DFT results

Formula, System, Method, Remark, QCC C_Q for Zn-67 [MHz], Quadrupolar asymmetry
a-InGaZnO4 (cooling rate 3 K/ps), "Zn atom (bonded to 4 O; 3.75 Å from the defect) at an O vacancy (charge +2; the missing O was bonded to 2 In and 1 Ga; nearest metals In at 2.5 Å, In at 2.6 Å, Ga at 2.6 Å, Ga at 3.2 Å and Zn at 3.2 Å)", r²SCAN, such values missed their lab check; a learned potential made the glass, 18.3, 0.68